r2SCAN+rVV10 run on free-standing (0001) film of 4 cation layers cut from layered hexagonal (P63/mmc) GaN, indices in the a, b, c = 3.3, 3.3, 4.7 Å setting, adsorbate-free (remark: not checked against measurements; rough) finished: triplet–singlet energy difference (positive when the singlet is lower) = 4.1 eV
r2SCAN+rVV10 run on free-standing (011) slab of monoclinic (P21/c) HfO₂ with 8 cation layers, 37 Å² surface cell with 3 O chemisorbed on each side of the slab in a peroxide configuration (remark: not checked against measurements; rough) finished: triplet–singlet energy difference (positive when the singlet is lower) = 3.3 eV